With WC, we obtain for trigonal Bi2STeH2 in P-3m1, #164 a density of states within about 0.2 eV of the Fermi energy of 0.091 states/eV per atom.
Calculations on trigonal Ni2TaP2 in P-3m1, #164 with optPBE-vdW yield an E_form of -0.59 eV/atom.
Calculations on orthorhombic ordered SrS0.25Se0.75 in Cmmm, #65 (same cell size and shape as Ba4SSe3) with DFT-PBEsol yield a VRH shear modulus G of 19.92 GPa, a Young's modulus (Voigt–Reuss–Hill average) of 45.56 GPa, a ν_VRH of 0.144, a polycrystalline longitudinal sound velocity of 3.571 km s⁻¹ and a polycrystalline transverse sound velocity of 2.304 km s⁻¹.
Calculations on cubic perovskite NbBaO3 (3 GPa) with DFT-PBEsol yield a density of states within about 0.2 eV of the Fermi energy of 0.240 states/eV per atom.
Calculations on tetragonal ordered Sr2Ir2GaSi0.5Ge0.5 in I4mm, #107 with DFT-PBEsol yield a density of states within about 0.4 eV of the Fermi energy of 0.478 states/eV per atom.
Calculations on orthorhombic ordered Sn0.75Ge0.25O2 in C222, #21 with SG4 yield a calculated E_gap of 1.38 eV.
With DFT-PBEsol, we obtain for Mo6Pt7 in R-3m (on the lattice of Ta6Pt7) a density of states within about 0.4 eV of the Fermi energy of 0.948 states/eV per atom.
With DFT-r2SCAN, we obtain for Sr3Zn4Si2 in C2/m (at 6 GPa) a maximum first-shell Si–neighbour separation r_max of 2.455 angstrom and a volumetric change of -10.13 %.